DFT results

Formula  Space group  System  Theory  Remark  Result
a shorted capacitor of polar (Pca21) Hf0.5Zr0.5O2 (111) between Rh(111) electrodes  -  6 cation planes thick, ordered alloy, fcc Rh strained to fit the film, abrupt single-domain model, polarization counted from cubic fluorite, polarized from bottom to top, with one O vacancy just under cation plane 2 from the bottom (by its place in the cubic fluorite), on a site that is fourfold in the bulk, one per 45 Å², neutral cell  r2SCAN+rVV10  not checked against measurements; the defect may be spread over several sites  excess Bader electron count due to the defect, summed over the bottom electrode's own atoms 0.77; electron donation from the defect to the top electrode (TE) atoms by Bader partitioning 0.04
reaction Ir(CH2CHCHCH2)(Cp)* → Ir(cyclo[CCHCHCHCH])(CH2CHCHCH2)* + H* on Ir(211) precovered with 7.7 NH per nm²  -  1.82 nm² of surface per periodic cell  rev-vdW-DF2  this method missed its lab check on clean surfaces' barriers; any barrier to entering the layer is left out  apparent activation energy relative to the gas-phase reactant -0.77 eV
rutile SnO2  -  Hg_Sn center, charge +1, spin 1/2, about C2h symmetry, nucleus: Hg with 6 O at 2.04 to 2.21 Å, part of the defect, 2.21 Å from the atom with the most spin  HSE06 hybrid DFT  -  net unpaired spin inside the atomic Voronoi polyhedron 0.159 electrons; s-projected spin magnetization within the atom's PAW sphere -0.017 electrons; integrated p spin density inside the atomic PAW sphere -0.022 electrons; d-projected spin magnetization within the atom's PAW sphere 0.185 electrons
hydroxylated (-111) surface of monoclinic HfO2 with 2.3 terminal OH/nm² and 2.3 bridging OH/nm²  -  band of the Hf-O stretch of OH bonded to Hf (mixed with the motion of the slab's own bonds; one mode per cell) at the reacting site before the step O-H* + ZnEt2 → O-ZnEt* + C2H6, cell covering 1.3 square nanometres  r2SCAN+rVV10  less sure, as it couples to atoms that were held  weight of the assigned motion in the band 52 %
reaction SiCl3F* → SiCl3* + F* on Si-terminated ZrSi2(021) (axes c < a < b)  -  -  rev-vdW-DF2  not checked against measurements  ΔE_rxn (species adsorbed separately) -1.03 eV
Ga_Si near the interface of the Si3N4-capped polar faces of GaN  -  2.8 Å into the amorphous Si3N4 from interface 2, the N face, (000-1), of GaN against Si3N4, at a site bonded to 4 N  HSE06 hybrid DFT  one site in one model; shallow levels aren't counted  equilibrium charge state with EF = E_VBM of GaN 0.00 e; favored charge state under n-type-limit conditions, EF = EC of GaN -1 e
bare GaAs(110)  -  etch step *Ga + *AsH2 + HBr(g) → *Ga-Br + AsH3(g) (HBr turning AsH2 into AsH3; once the site has reacted with 2 HBr), 1.35 nm² cell  transition-state theory on HSE06-D3(BJ)//r2SCAN+rVV10  not checked against measurements; the barrier may be largely the molecule's release from another site  log10 of the forward rate per vacant site (s⁻¹) from the gas at a reactant partial pressure of 1 Torr and 600 °C 4.0; log10 k (k in s⁻¹, reaction from the adsorbed state, 25 °C) 4.9; log10 k (k in s⁻¹, reaction from the adsorbed state, 250 °C) 8.0; log10 k (k in s⁻¹, reaction from the adsorbed state, 600 °C) 9.7
N_O + F near the interface of amorphous Al2O3 on amorphous InGaZnO4  -  2.5 Å into the a-InGaZnO4 from interface 1  HISS  one site in one model; a metastable level in HSE06; the glass itself may hold the carrier; includes a wider rearrangement of the stack; the same calculation in HSE06 missed its lab check  thermodynamic charge-state transition energy (+3/+2) measured from the valence band top of amorphous InGaZnO4 3.47 eV
loss of one H atom from adsorbed CH3OH to the Mo(110) surface, leaving CH3O* and H*, at an oxygen precoverage of 8.0 atoms per nm²  -  1.12 nm² of surface per periodic cell  rev-vdW-DF2  this method missed its lab check on clean surfaces' barriers  reaction barrier measured from the adsorbed reactant 0.62 eV; Ea of the reverse step, with the products adsorbed apart as the reference 1.88 eV; TS energy shift, covered minus clean surface, gas-referenced 0.31 eV
Hf0.5Zr0.5O2 on SiO2 (both amorphous)  -  Zr atom (bonded to 6 O at 2.01 to 2.47 Å; 4.5 Å from the defect's centre; 6.1 Å into the amorphous Hf0.5Zr0.5O2 from the interface) at interstitial H (charge -1; 3.0 Å into the amorphous Hf0.5Zr0.5O2 from the interface) in a stack  HSE06 ΔSCF  atoms' shifts narrowly missed their lab check; one small model of the interface  Zr 3d BE shift (reference: mean peak position inside the amorphous Hf0.5Zr0.5O2, defect absent) 0.13 eV
AlN(0001), with three F for every four top Al atoms  -  surface Al atom (bonded to 3 N, and to N of the adsorbate; 1.6 Å below the adsorbate-free surface's top heavy atom) beside intact adsorbed SiMe3(NMe2), coverage 1.00 per nm²  HSE06 ΔSCF on r2SCAN+rVV10 geometries  its lab check passed, but had no case like this; the slab has an unscreened polarization field; the slab's own field lowers the top's lines by roughly 0.55 eV against the substrate's; a bond of the surface opens  ΔBE(Al 2p3/2) vs. the substrate peak 0.39 eV
In at the coincidence interface of Mo(110) with bcc Ta(110)  -  substituting on the most open Mo site, one solute atom per 0.63 nm², matched at 9:8 surface cells, rotated by 19.5°, Ta strained by 1.1% and 1.1%  r2SCAN meta-GGA  not checked against measurements; an idealized interface, with no sites tried inside the Ta; an atom of the conductor has entered the other material  segregation energy relative to a substitutional site in bulk Mo (negative = favorable segregation) 0.13 eV
beta-Ga2O3  No. 12  K_Ga center, octahedral Ga site, -2 charge state, free-carrier scattering neglected, defect concentration 1×10²⁰ cm⁻³, directionally averaged  HSE06 (partly with r2SCAN force constants) + T-matrix and Boltzmann transport  the same calculation in r2SCAN missed its lab check on dopants that give free carriers; the defect's scattering is probably a little low  LTC at 300 K with the defect modelled solely by changes in interatomic force constants 12.7 W m⁻¹ K⁻¹
single I-for-Ti substitution 5.1 Å under the mixed Si–Ti termination of TiSi(210)  -  axis convention b < c < a  BEEF-vdW on rescaled rev-vdW-DF2 geometries  the same calculation in rev-vdW-DF2 missed its lab check on pure metals  I-for-Ti substitutional energy with μ(I) = E(HI, gas) − ½E(H2, gas) and μ(Ti) = E(solid Ti) per atom 6.58 eV
(0001) surface of β-Si3N4 bearing 6.0 NH2 and 6.0 NH per square nanometer  -  band of the bend of NH bonded to two Si (the lower in wavenumber of 2 such; 3 modes per cell) at the reacting site before the step N-H* + HfBr4 → N-HfBr3* + HBr, cell covering 1.5 square nanometres  rev-vdW-DF2  not checked against measurements  integrated IR absorption intensity per cell, polarised along the surface normal 1.1 km/mol
Ga,P-codoped polar orthorhombic Hf0.5Zr0.5O2 (Pca2₁) with 3.12% Ga and 3.12% P on the cation sites  -  0 GPa, Hf15Zr15GaPO64 quasirandom supercell, single configuration  HSE06 hybrid DFT  not checked against measurements  lattice constant a 5.278 angstrom; lattice constant b 5.042 angstrom; c-axis length 5.073 angstrom